DFT results

hydroxylated monoclinic ZrO2(-111), with 4.5 bridging OH per nm², surface Zr atom (bonded to 6 O, and to Cl of the adsorbate; 1.6 Å below the adsorbate-free surface's top heavy atom) beside reacted Cl2 (split into Cl (on Zr) and ClHO (with OH from the slab, on Zr)), coverage 0.75 per nm² by PBEsol ΔSCF on r2SCAN+rVV10 geometries (remark: its lab check passed, but had no case like this; other products may be lower; less sure for a transition metal in a compound) => XPS chemical shift of Zr 3d5/2 from the substrate component -0.28 eV
Si(100)-(2×1), with one H on each dimer atom, Zr atom (in Cl3Zr; bonded to 3 Cl, and to Si of the surface) of the adsorbed product of the step Si-H* + ZrCl4 → Si-ZrCl3* + HCl, coverage 0.85 per nm² by PBEsol ΔSCF on r2SCAN+rVV10 geometries (remark: not checked against measurements; the product may have lower forms; less sure, as electrons probably drifted into a level that the hole pulls down; less sure for a transition metal in a compound) => Zr 3d5/2 binding energy shift relative to Zr bonded to 4 Cl in gas-phase ZrCl₄ -2.97 eV